Crystal  Space group  Method  High-frequency dielectric constant ε_∞ (r2SCAN)
magnesium molybdate  P-1, triclinic  r2SCAN  2.55
Ge1 Si5  P-3m1, trigonal  r2SCAN  12.10
Be1 C1 P2  I-42d, tetragonal  r2SCAN  9.80
Ca1 O3 Pd1  Cmcm, orthorhombic  r2SCAN  8.13